Computed values

Calculations on W on Ag's site in Ag [Fm-3m] with RPBE on r2SCAN geometries yield a μ(W) of 2.19 μ_B.